Ni2GaAl (space group P4/mmm) | r²SCAN | volume 11.8 Å^3/atom
r-TiAl2 | OFR2 | theoretical density 3.62 g/cm³ | total density of states (TDOS) at EF 0.34 per eV per atom; vs experiment: density 3.512 g/cm³ (X-ray density)
orthorhombic indium(III) molybdate, neutral O vacancy (V_O) | HSE | vacancy-induced change in total magnetic moment 0.00 Bohr magnetons
Zn3TeO6 (space group Ia-3) | r²SCAN | formation energy -1.43 eV atom⁻¹